First-principles data

LaNiCuGa (R3m), -1.5% uniaxial strain along [1-100] | PBEsol | lowest optical phonon at the zone centre (negative if imaginary): 85.45 cm⁻¹
InSnF5 (Immm) | r²SCAN | electron effective mass: 0.56 electron masses
orthorhombic Y2S3 (yttrium(III) sulfide) (Fddd, #70), on the lattice of Sc2S3 | r²SCAN (remark: without LO-TO splitting) | highest zone-center phonon: 410 cm⁻¹
LaPtTe (P-6m2) | HSE12 | elastic constant C13: 60.51 GPa | elastic constant C33: 103.2 GPa | elastic constant C44: 49.37 GPa | Poisson's ratio (Hill average): 0.294 | longitudinal speed of sound in a polycrystal: 3.916 km/s | transverse speed of sound in a polycrystal: 2.113 km/s
hexagonal scandium indium tin carbide (Sc4InSnC2) (P-6m2, #187) | SevenNet-l3i5 (machine-learned potential) (remark: without LO-TO splitting) | highest zone-center phonon: 513 cm⁻¹
monoclinic KNa2POS3 (Cm, #8) | HSE06 | calculated band gap: 4.2 eV
hexagonal hafnium nickel germanide (Hf6NiGe2) (P-62m, #189), -0.5% uniaxial strain along [0001] | r²SCAN | volume: 19 Å³ per atom
monoclinic Mo2SSeTe2 (Pm, #6), on the lattice of Ti2SSeTe2 | rVV10 (remark: without LO-TO splitting) | highest zone-center phonon: 357 cm⁻¹